Crystal	Space group	System	measured	Theory	Remark	Result
GeSe2	I-42d	Li substituting for Ge, 1 in 10	-	r2SCAN	-	lattice constant a 5.745 Å; lattice constant c 9.946 Å; mean distance from the doped site to its 4 nearest neighbours 2.557 Å; change in volume per atom -2.995 %
RhCa2	Fm-3m	substitutional platinum impurity at the rhodium site (PtRh), 1 in 16	-	HSE12s	-	density of states within about 0.4 eV of the Fermi level 0.509 states/eV per atom
Mg6RhBi2	P-62m	(10-10) surface, 7.0 Å film	-	HSE06	doubtful	work function 3.76 eV
CaThI6	C2/m	sheet, 1 layer	-	r2SCAN+D3(BJ)	-	ionization energy 6.70 eV
Zn7HgS4Te4	P3m1	-	-	HSE06	-	calculated widest gap near the Fermi level 0.296 eV; calculated gap between filled and empty levels 0.296 eV
ScAgH4Cr2O10	P-1	neutral native hydrogen interstitial (H(i)), 36-atom cell	-	AM05	doubtful: differences from other cells or methods may come from unequal k-meshes, smearings or other settings	largest spin moment on one atom 0.803 μB
BeZn3Se2S2	Cmm2	-	-	PBEsol	-	static dielectric constant 9.2
La6AgGa	I4/mmm	(100) surface, 5.3 Å film	-	PBEsol	-	calculated band gap 0.00 eV
Mg3TaPd4	P4/mmm	(110) surface, 8.3 Å film	-	HSE06	-	work function 4.05 eV
Ba2Au3Sn4As	P-4m2	-	-	r2SCAN	-	density of states within about 0.4 eV of the Fermi level 0.377 states/eV per atom
WMoAg4O8	F-43m	-	-	r2SCAN	-	mean electron effective mass 0.71 m_e
Ga2Au4Ag4Sb	C2/m	-	-	LDA	-	formation energy -0.06 eV/atom
cubic TiSrO3	-	-	band gap 3.2 eV (bulk)	HSE03	-	calculated widest gap near the Fermi level 3.076 eV; calculated gap between filled and empty levels 3.076 eV
GeGa2O4	Ama2	substitutional cadmium impurity at the gallium site (CdGa), 1 in 12	-	PET-OMat-S (machine-learned potential)	-	substitution energy 2.15 eV
PtNiCu3	Imm2	-	-	MACE-MPA-0 (machine-learned potential)	-	volume 12.6 Å³/atom
MoNbS2Se2	Pm	substitutional arsenic impurity at the selenium site (AsSe) (site 4 of 4), 1 in 8	-	rev-vdW-DF2	-	density of states within about 0.4 eV of the Fermi level 0.419 states/eV per atom
CuAgCo3	Pm	substitutional gold impurity at the copper site (AuCu) (site 2 of 2), 1 in 8	-	PBEsol	-	lattice constant a 2.565 Å; lattice constant b 4.178 Å; lattice constant c 11.35 Å; mean distance from the doped site to its 12 nearest neighbours 2.589 Å; change in volume per atom 1.305 %
TiTa2HfO8	Cm	substitutional phosphorus impurity at the oxygen site (PO) (site 4 of 8), 1 in 24	-	r2SCAN+SOC	-	density of states within about 0.4 eV of the Fermi level 0.245 states/eV per atom
MnGeS4	C2/m	sheet, 2 layers	-	r2SCAN	-	density of states within about 0.2 eV of the Fermi level 0.146 states/eV per atom; spin polarisation near the Fermi level 32.93 %; largest spin moment on one atom 3.120 μB
Ti3Ba4O10	Fmm2	substitutional phosphorus impurity at the oxygen site (PO) (site 2 of 4), 1 in 20	-	PBEsol	-	calculated gap between filled and empty levels 0.000 eV
Pb5HgTe6	C2/m	(010) surface, 20.3 Å film	-	PET-MAD-S 1.6 (machine-learned potential)	-	surface energy 0.26 J/m2
PtIrSc2	P4/mmm	-	-	WC	-	mean Fermi velocity 5.896 10⁵ m/s
Eu2H3Br	P-3m1	-	-	PBEsol	-	net magnetic moment 2.33 μB/atom
NiIrSe4	C2/m	2D sheet, 3 layers	-	rev-vdW-DF2	-	work function 5.48 eV
AuIrY2C	P4/mmm	substitutional nickel impurity at the gold site (NiAu), 12.5% Ni	-	optB86b-vdW	-	density of states within about 0.4 eV of the Fermi level 0.398 states/eV per atom
Cd2PbGeP4	I-4	-	-	LDA	-	elastic Debye temperature 280.4 K
Cu2NiLa (11-20) surface	R3m	6.2 Å film	-	r2SCAN+rVV10	-	surface energy 1.53 J/m2
CsRbPdH4	I-4m2	-	-	PBEsol	-	mean electron effective mass 0.73 m_e
CaSe2O5	C2/c	-	-	HSE06	-	calculated smallest direct gap 5.189 eV; hole mass (harmonic mean over directions) 3.044 m_e
Ti2ZrHfS4Se4	C2/m	-	-	vdW-DF2	doubtful: the cell and its end members may not have kept one structure	energy of mixing from ZrTiS2Se2 and HfTiS2Se2 in the P2/m structure 0.195 meV/atom
Hf4O	R-3	neutral nitrogen interstitial (N(i)), 30-atom cell	-	HSE06	-	calculated gap between filled and empty levels 0.000 eV
SnTaSSe3	Pm	2D sheet, 1 layer	-	optPBE-vdW	doubtful	work function 5.46 eV